First-principles data

Crystal, Symmetry, System, Functional, Remark, Electron affinity (EA) [eV], experiment
PdTeO₃, "P2₁/m, No. 11", "sheet, 1 layer", mTASK, -, 2.8, -
Zr₂Sn₃Se₁₀, "C2/m, No. 12", "sheet, 2 layers", HSE06+D3, -, 5.1, -
ordered PtS₁.₅Se₀.₅, -, "substitutional Te impurity at the S site (site 1 of 3) in a sheet, 8.33% Te", hybrid DFT (HSE06), doubtful, 4.1, -
ZnSbI, "Cmcm, No. 63", "sheet, 1 layer", r2SCAN+D3(BJ), -, 3.9, -
RbAlO₂(110) surface, "I4̄2d, No. 122", 11.9 Å film, hybrid DFT (HSE06), -, 1.2, -
FrRbMnF₆(110) surface, "F4̄3m, No. 216", 12.5 Å film, DFT (r2SCAN), -, 4.2, -
In₂Ga₂P₃As(010) surface, "Cm, No. 8", 8.1 Å film, HISS, -, 3.5, -
CuMnBiSe3, P21/m, "(010) surface, 7.8 Å film", DFT-PBEsol, not the ground state, 4.6, -
Al2S2Se, C2/m, "sheet, 1 layer", rVV10, doubtful, 3.5, -
Ga₃Al₂P₄Sb(112̄0) surface, "R3m, No. 160", 7.9 Å film, hybrid DFT (HSE06), -, 4.0, -
SmSeO₃Cl(010) surface, "Pnma, No. 62", 3.6 Å film, DFT-PBEsol, -, 6.0, -
B-Ta₂O₅(001) surface, "C2/c, No. 15", 8.0 Å film, WC, -, 5.3, Ta2O5 (phase not stated): electron affinity 3.3 eV
ZrTeS₄, "P2/m, No. 10", "sheet, 4 layers", EV93, -, 4.3, -
double perovskite LiLa₂ReO₆(010) surface, -, 11.3 Å film, DFT (r2SCAN), -, 3.6, -
In₂GaAlSe₆(010) surface, "C2/c, No. 15", 8.2 Å film, hybrid DFT (HSE06), -, 4.9, -
Cs2SrZn2Se4, C2/m, "(010) surface, 8.5 Å film", hybrid DFT (HSE06), -, 2.4, -
MgAl2Se4, -, sheet, DFT (r2SCAN), -, 3.3, -
K₂PbSnAs₂(112̄0) surface, "P3m1, No. 156", 4.2 Å film, rev-vdW-DF2, -, 2.7, -
Mg₂CuInS₄(100) surface, "I4̄2m, No. 121", 11.2 Å film, hybrid DFT (HSE06), -, 3.4, -
HgZnS2, Pna21, "(010) surface, 15.9 Å film", DFT (r2SCAN), -, 4.5, -
Ca2RuH6, Fm-3m, "(111) surface, 16.4 Å film", HSE12s, -, 0.8, -
SrHgO₂, -, "(11-20) film, about 12 Å thick, with Zn for the outermost Hg", DFT-PBEsol, -, 2.2, -
AcOH, F-43m, "(110) surface, 6.2 Å film", DFT (r2SCAN), -, 0.7, -
AgCuHgSiS₄(100) surface, "I4̄, No. 82", 8.3 Å film, DFT-PBEsol, -, 5.6, -
CsRbHOCl(010) surface, "Cm, No. 8", 8.6 Å film, DFT-PBEsol, -, 0.9, -
ordered Cd₀.₈Zn₀.₂S(100) surface, "Imm2, No. 44", 4.0 Å film, SG4, -, 3.6, -
InGa₄AsSb₄(100) surface, "Imm2, No. 44", 4.3 Å film, DFT-PBEsol, -, 3.8, -
NaMgCuF6, P312, "(11-20) surface, 10.3 Å film", r2SCAN+rVV10, "doubtful: the run may have ended in a false, metastable or unconverged electronic or spin state", 7.6, -
CdInPSe(112̄0) surface, "R3m, No. 160", 4.2 Å film, DFT-PBEsol, -, 3.7, -
YFeF₆(001) surface, "Fm3̄m, No. 225", 8.2 Å film, hybrid DFT (HSE06), -, 5.1, -
Fr₂RbSb(0001) surface, "P6₃/mmc, No. 194", 6.0 Å film, DFT-PBEsol, -, 1.8, -
HfZr₂S₃Se₃, -, "neutral Zr-site vacancy (site 2 of 2) in a sheet, 27-atom cell", DFT (LDA), doubtful, 5.2, -